{"formula": "WSeTe", "case": "ultrathin sheet, bilayer, parallel stacking, Se above a hollow site", "xc": "rVV10", "remark": "doubtful", "electron affinity [eV]": 3.44}
{"formula": "AsSbSe2Te", "case": "ultrathin sheet, 180°-twisted bilayer, Se-on-Se stacking", "xc": "DFT-r2SCAN", "calculated smallest direct gap [eV]": 0.597}
{"formula": "wurtzite GaSb", "sg": "P63mc", "xc": "DFT-r2SCAN", "volume [Å³ per atom]": 28.8}
{"formula": "InSe", "case": "sheet, two layers, turned 180°, Se over In", "xc": "DFT-HSE06", "ionization potential [eV]": 6.09}
{"formula": "IrPtCo2Si4", "sg": "Pm", "case": "1 + 1 superlattice", "xc": "DFT-PBE", "density [g/cm³]": 9.653, "mean distance to the nearest neighbour [Å]": 2.312, "lattice constant a [Å]": 5.368, "lattice constant b [Å]": 3.268, "lattice constant c [Å]": 6.055, "β of the conventional cell [°]": 90.23}
{"formula": "HfZrGeSiS2", "sg": "P-4m2, tetragonal", "case": "2/2 superlattice", "xc": "PET-OMat-S (machine-learned potential)", "shear modulus (Hill average) [GPa]": 83.87, "Young's modulus (Hill average) [GPa]": 205.5, "elastic constant C11 [GPa]": 232.5, "elastic constant C12 [GPa]": 71.03, "elastic constant C13 [GPa]": 73.78, "elastic constant C33 [GPa]": 218.4}
{"formula": "La2SbF2Br", "sg": "P4mm", "xc": "DFT (LDA)", "calculated band gap [eV]": 0.00}
{"formula": "SnMoNi6", "sg": "Pmm2, orthorhombic", "case": "1/1 superlattice", "xc": "PET-OMat-S (machine-learned potential)", "volume [Å³ per atom]": 12.3}
{"formula": "BaTaO3", "sg": "Pm-3m, cubic", "xc": "DFT-PBEsol", "remark": "doubtful", "density of states within about 0.4 eV of the Fermi level [states/eV per atom]": 0.226}
{"formula": "TiCrN2", "sg": "P4/mmm, tetragonal", "xc": "PET-OMat-S (machine-learned potential)", "shear modulus (Hill average) [GPa]": 132.7, "Young's modulus (Hill average) [GPa]": 329.8, "elastic constant C11 [GPa]": 371.3, "elastic constant C12 [GPa]": 169.0, "elastic constant C13 [GPa]": 90.84, "elastic constant C33 [GPa]": 480.1}
{"formula": "Co2NiPtSi4", "sg": "Pmm2, orthorhombic", "case": "1/1 superlattice", "xc": "DFT-PBE", "remark": "doubtful: it includes the strain energy of another functional's geometry", "formation energy [eV per atom]": -0.45}
{"formula": "Ru2Co2Zn2SiGe", "sg": "P-4m2, tetragonal", "case": "1/1 superlattice", "xc": "DFT-PBE", "calculated band gap [eV]": 0.00}
{"formula": "HfZrSn2O8", "sg": "P21", "case": "2 + 2 superlattice", "xc": "SevenNet-0 (machine-learned potential)", "shear modulus (Hill average) [GPa]": 82.38, "Young's modulus (Hill average) [GPa]": 214.3, "Poisson's ratio (Hill average)": 0.300, "longitudinal speed of sound in a polycrystal [km/s]": 6.499, "transverse speed of sound in a polycrystal [km/s]": 3.471, "elastic Debye temperature [K]": 492.8}
{"formula": "SnBiSbS4", "case": "ultrathin sheet, bilayer, 180° twist, S above subsurface S", "xc": "PBE0@PBE", "calculated smallest direct gap [eV]": 1.521}
{"formula": "titanium diselenide", "case": "ultrathin sheet, bilayer, 180° twist, Se above subsurface Se", "xc": "DFT (LDA)", "work function [eV]": 5.59}
{"formula": "MgFeS2O8", "sg": "C2/m, monoclinic", "case": "1/1 superlattice", "xc": "DFT-HSE06", "net magnetic moment [μB per atom]": 0.33}
{"formula": "V3Mn3SnPb", "sg": "P-6m2", "case": "1 + 1 superlattice", "xc": "DFT-PBE", "net magnetic moment [μB per atom]": 0.33}
{"formula": "Cu4CoNiSn2", "sg": "C2/m, monoclinic", "case": "2/2 superlattice", "xc": "DFT-PBE", "density of states within about 0.4 eV of the Fermi level [states/eV per atom]": 0.601, "spin polarisation near the Fermi level [%]": -5.56}
{"formula": "In4P2SbAs", "sg": "Pmm2", "case": "2 + 2 superlattice", "xc": "DFT-PBEsol", "volume [Å³ per atom]": 28.3}
{"formula": "BaAl2Ga2", "sg": "I4/mmm", "case": "1 + 1 superlattice", "xc": "r2SCAN+rVV10", "density of states within about 0.4 eV of the Fermi level [states/eV per atom]": 0.270}
{"formula": "TiW2", "sg": "Fmmm, orthorhombic", "xc": "DFT-PBE", "formation energy [eV per atom]": -0.02}
{"formula": "zirconium disulfide", "case": "ultrathin sheet", "xc": "DFT (LDA)", "electron affinity [eV]": 5.79}
{"formula": "Cd3ZnS2Se2", "sg": "Pm, monoclinic", "xc": "DFT-PBE", "mean distance from Se to its 4 nearest neighbours [Å]": 2.609}
{"formula": "MoSTe", "sg": "P6_3mc, hexagonal", "xc": "PBE+D3(BJ)", "density [g/cm³]": 6.980, "mean distance to the nearest neighbour [Å]": 2.515, "lattice constant a [Å]": 3.317, "lattice constant c [Å]": 12.76, "mean distance from Te to its 3 nearest neighbours [Å]": 2.714}